Calculated properties

With PBEsol, we obtain for tetragonal (P42/nmc) Hf0.5Zr0.5O2 with Al on 6.25% of the cation sites, compensating vacancies on 1.56% of the O sites and uncompensated vacancies on 1.56% of the O sites (stress-free, one quasi-random Hf15Zr15Al2O62 cell) (remark: not checked against measurements; the atoms moved further after the cell was relaxed, which leaves some stress) a computed electronic band gap (counting any defect levels) of 1.17 eV.
Calculations on Mg-Ti co-doped wurtzite AlN with 8.33% Mg and 8.33% Ti on the cation sites ((0001) thin film under +1% biaxial strain, one quasirandom Al₄₀Mg₄Ti₄N₄₈ supercell) with LDA (remark: the same calculation in HSE06 missed its lab check) yield a computed electronic band gap (counting any defect levels) of 1.91 eV.
With r2SCAN, we obtain for non-polar orthorhombic (Pbcn) Hf0.5Zr0.5O2 with Ce on 6.25% of the cation sites (clamped to the polar phase's (001) plane at 0% biaxial strain, in its own lowest orientation, one quasi-random Hf15Zr15Ce2O64 cell) (remark: not checked against measurements) a computed electronic band gap (counting any defect levels) of 2.42 eV.
With LDA, we obtain for vacancy-compensated Nd-doped ZrO₂ (monoclinic, P21/c) with 6.25% Nd on cation sites and 1.56% vacancies on O sites (coherent with the (001) plane of the polar phase at +2% biaxial strain, in its own most stable orientation, one SQS supercell (Zr₃₀Nd₂O₆₃)) (remark: not checked against measurements; 4f levels left out) a computed electronic band gap (counting any defect levels) of 3.35 eV.
With HSE06 on r²SCAN+rVV10 geometries, we obtain for vacancy-compensated Nd-doped HfO₂ (monoclinic, P21/c) with 6.25% Nd on cation sites and 1.56% vacancies on O sites (coherent with the (111) plane of the polar phase at +2% biaxial strain, in its own most stable orientation, one SQS supercell (Hf₃₀Nd₂O₆₃)) (remark: not checked against measurements; 4f levels left out) a computed electronic band gap (counting any defect levels) of 5.11 eV.
Calculations on Sc-substituted AlN in the layered hexagonal phase, kept flat, with Sc at 25% cation-site occupancy (+1% biaxial strain relative to the wurtzite phase's (0001) plane, one Al₃₆Sc₁₂N₄₈ SQS cell) with HSE06 on r²SCAN+rVV10 geometries (remark: this method missed its lab check) yield a computed electronic band gap (counting any defect levels) of 2.82 eV.
With HSE06 on r²SCAN+rVV10 geometries, we obtain for vacancy-compensated Ni-doped HfO₂ (monoclinic, P21/c) with 3.12% Ni on cation sites and 1.56% vacancies on O sites (0 GPa, Hf₃₁NiO₆₃ quasirandom supercell, single configuration) (remark: not checked against measurements) a computed electronic band gap (counting any defect levels) of 4.64 eV.
Calculations on TiO₂ (structure type α-PbO₂) with Ge-for-Ti substitution at a level of 7 Ge per 8 f.u. (single stress-free SQS cell, C2) with HSE06 on r²SCAN+rVV10 geometries (remark: not checked against measurements; the α-PbO2-type cell's phonons weren't tested) yield a computed electronic band gap of 4.46 eV.
Calculations on Ruddlesden–Popper Sr₃Zr₂O₇ [Cmc2₁, No. 36] with DD-PBE0 on r²SCAN+rVV10 geometries yield a computed electronic band gap of 5.96 eV.
With HSE06 on r²SCAN+rVV10 geometries, we obtain for α-PbO2-type TiO2 with 1 N for O and 1 F for O in 8 formula units (lowest arrangement found, stress-free, space group P1) (remark: not checked against measurements; the α-PbO2-type cell's phonons weren't tested) a computed electronic band gap of 3.57 eV.
With LDA, we obtain for Ti-doped antipolar orthorhombic Pbca ZrO₂ with 6.25% of the cation sites occupied by Ti (coherent with the (001) plane of the polar phase at +2% biaxial strain, in its own most stable orientation, one SQS supercell (Zr₃₀Ti₂O₆₄)) (remark: not checked against measurements) a computed electronic band gap (counting any defect levels) of 3.01 eV.
With HSE06 on r²SCAN+rVV10 geometries, we obtain for vacancy-compensated Y-doped Pca2₁ ZrO₂, Y on 12.5% of cation sites and vacancies on 3.12% of O sites ((111) thin film under +2% biaxial strain, one quasirandom Zr₂₈Y₄O₆₂ supercell) (remark: not checked against measurements; the polar phase is strongly distorted; a more distorted form of the stress-free polar phase is lower) a computed electronic band gap (counting any defect levels) of 5.02 eV.
With HSE06 on r²SCAN+rVV10 geometries, we obtain for polar orthorhombic (Pca21) HfO2 with Bi on 12.5% of the cation sites and compensating vacancies on 3.12% of the O sites (stress-free, one quasi-random Hf28Bi4O62 cell, uniform polarization reversal with oxygen crossing the cation planes, through Pbcm) a computed electronic band gap (at the transition state) of 3.62 eV.
With HSE06 on r²SCAN+rVV10 geometries, we obtain for tetragonal (P42/nmc) ZrO2 with Bi on 6.25% of the cation sites and compensating vacancies on 1.56% of the O sites (stress-free, one quasi-random Zr30Bi2O63 cell) (remark: not checked against measurements) a computed electronic band gap (counting any defect levels) of 4.44 eV.
With HSE06 on r²SCAN+rVV10 geometries, we obtain for Dy-substituted GaN in the layered hexagonal phase, kept flat, with Dy at 16.7% cation-site occupancy (0 GPa, Ga₄₀Dy₈N₄₈ quasirandom supercell, single configuration) (remark: this method missed its lab check; 4f levels left out) a computed electronic band gap (counting any defect levels) of 2.31 eV.
Calculations on bulk w-Ga₀.₆₇Sc₀.₃₃N (ordered alloy with zigzag chains of the rarer cation, stress-free) with r²SCAN+rVV10 (remark: not checked against measurements) yield a computed electronic band gap of 3.49 eV.
With HSE06, we obtain for Sr-Sn co-doped wurtzite AlN with 8.33% Sr and 8.33% Sn on the cation sites (0 GPa, Al₄₀Sr₄Sn₄N₄₈ quasirandom supercell, single configuration) (remark: this method missed its lab check) a computed electronic band gap (counting any defect levels) of 3.12 eV.
Calculations on Hf₀.₅Zr₀.₅O₂:(Gd,F) in the polar Pca2₁ phase, 6.25% cation-site Gd and 3.12% anion-site F (0 GPa, Hf₁₅Zr₁₅Gd₂O₆₂F₂ quasirandom supercell, single configuration) with PBEsol (remark: not checked against measurements; 4f levels left out) yield a computed electronic band gap (counting any defect levels) of 4.03 eV.
With HSE06 on r²SCAN+rVV10 geometries, we obtain for the (010) 180° DW in polar Pca21-phase ZrO₂ (-2% biaxial strain across the polar axis, wall with polar layers in register and the tetragonal pattern reversed (locally Pbca)) (remark: not checked against measurements) a computed electronic band gap (of a single domain, on the supercell's k-mesh) of 5.51 eV, a computed electronic band gap (with the walls, on the supercell's k-mesh) of 5.48 eV, an E_VBM − E_VBM(single domain) of -0.01 eV and a CBM relative to the single-domain CBM of -0.04 eV.
With LDA, we obtain for tetragonal P42/nmc HfO₂ co-doped with Y on 3.12% of cation sites and F on 1.56% of anion sites (0 GPa, Hf₃₁YO₆₃F quasirandom supercell, single configuration) (remark: not checked against measurements) a computed electronic band gap (counting any defect levels) of 4.45 eV.
Calculations on rutile TiO₂ with 1 Mg_Ti and 1 V_O per 8-f.u. cell (lowest-energy configuration found, relaxed to zero stress, space group Cm) with DD-PBE0 on r²SCAN+rVV10 geometries (remark: not checked against measurements) yield a computed electronic band gap of 3.65 eV.
With HSE06, we obtain for monoclinic (P21/c) ZrO2 with Ba on 3.12% of the cation sites and compensating vacancies on 1.56% of the O sites (stress-free, one quasi-random Zr31BaO63 cell) (remark: not checked against measurements) a computed electronic band gap (counting any defect levels) of 5.28 eV.
Calculations on Zn-Si co-doped wurtzite Al₀.₇₅Sc₀.₂₅N with 8.33% Zn and 8.33% Si on the cation sites (zero stress, single Al₂₈Sc₁₂Si₄Zn₄N₄₈ SQS, homogeneous polarization switching via the nonpolar h-BN-like phase) with HSE06 on r²SCAN+rVV10 geometries yield a computed electronic band gap (at the transition state) of 3.06 eV.
With r²SCAN+rVV10, we obtain for B-substituted GaN in the layered hexagonal phase, kept flat, with B at 16.7% cation-site occupancy (-2% biaxial strain relative to the wurtzite phase's (0001) plane, one Ga₄₀B₈N₄₈ SQS cell) (remark: the same calculation in HSE06 missed its lab check) a computed electronic band gap (counting any defect levels) of 2.46 eV.
Calculations on wurtzite AlN with Y on 4.17% of the cation sites (stress-free, one quasi-random Al46Y2N48 cell) with HSE06 (remark: this method missed its lab check) yield a computed electronic band gap (counting any defect levels) of 5.39 eV.
With HSE06 on r²SCAN+rVV10 geometries, we obtain for wurtzite GaN with Mg on 4.17% of the cation sites and Nb on 2.08% of the cation sites (stress-free, one quasi-random Ga45Mg2NbN48 cell) (remark: this method missed its lab check) a computed electronic band gap (counting any defect levels) of 3.21 eV.
Calculations on polar orthorhombic (Pca21) ZrO2 with Ge on 3.12% of the cation sites (stress-free, one quasi-random Zr31GeO64 cell) with HSE06 (remark: not checked against measurements) yield a computed electronic band gap (counting any defect levels) of 5.54 eV.
With r2SCAN, we obtain for a two-dimensional SnSe monolayer with the SnS-type lattice (+2% zigzag strain, transverse lattice parameter fixed, optimized from a polar starting geometry) (remark: not checked against measurements) a computed electronic band gap of 1.64 eV.
Calculations on Y-substituted Pbca ZrO₂ (antipolar orthorhombic), Y/(all cations) = 6.25%, compensating O vacancy site fraction = 1.56% (coherent with the (001) plane of the polar phase at +1% biaxial strain, in its own most stable orientation, one SQS supercell (Zr₃₀Y₂O₆₃)) with HSE06 on r²SCAN+rVV10 geometries (remark: not checked against measurements) yield a computed electronic band gap (counting any defect levels) of 4.96 eV.
With DD-PBE0 on r²SCAN+rVV10 geometries, we obtain for a rutile (001) TiO₂/ZrO₂ SL (3 and 3 cation planes in turn, stress-free, space group Amm2) (remark: not checked against measurements) a computed electronic band gap of 3.77 eV.
With HSE06, we obtain for monoclinic (P21/c) HfO2 with W on 12.5% of the cation sites and compensating vacancies on 6.25% of the cation sites (stress-free, one quasi-random Hf26W4O64 cell) (remark: not checked against measurements) a computed electronic band gap (counting any defect levels) of 4.28 eV.
With r2SCAN, we obtain for antipolar orthorhombic (Pbca) ZrO2 with Be on 3.12% of the cation sites and compensating vacancies on 1.56% of the O sites (stress-free, one quasi-random Zr31BeO63 cell) (remark: not checked against measurements) a computed electronic band gap (counting any defect levels) of 4.24 eV.